Simulation summary

When the reaction [C2H5O]* + MoO2Cl2 → Cl* + [C2H5O]MoO2Cl at a full inhibitor layer of ethanol (bound by EtOH + OH* → C2H5O* + H2O; 4.7 per nm²), less one molecule per cell, on a-Ta2O5 (4.7 OH/nm²) (1.27 nm² supercell, gas pressure 10 Pa) is calculated with transition-state theory on optB88-vdW//r²SCAN+rVV10 (remark: not checked against measurements; no saddle was found; one patch of a glass that a learned potential made; the products lie above the transition state; the slab has a lower form; with estimated vibrations), the log10 of the reaction probability per collision (400 °C) is -0.4.
We ran transition-state theory on HSE06-D3(BJ)//r²SCAN+rVV10 on the reaction [C5H7O2]* + RuCpEt(CO)2 → [C5H7O2]Ru(C5H5)Et(CO)* + CO (RuCpEt(CO)2 = dicarbonyl(cyclopentadienyl)(ethyl)ruthenium) at a full inhibitor layer of acetylacetone (enol) (bound by Hacac + NH2* → C5H7O2* + NH3; 3.4 per nm²) on amorphous Si3N4 surface with 4.3 NH2 nm⁻² and 4.3 NH nm⁻² (1.16 nm² supercell, gas pressure 10 Pa) (remark: not checked against measurements; an unconfirmed saddle; its edge-sharing tetrahedra may be unusually reactive; one patch of a glass that a learned potential made; the slab has a lower form; with estimated vibrations) and found that its log10 of the net rate per site in s⁻¹, ignoring competing reactions (150 °C) is -24.2, its log10 of the net rate per site in s⁻¹, ignoring competing reactions (250 °C) is -20.1 and its log10 of the net rate per site in s⁻¹, ignoring competing reactions (350 °C) is -17.3.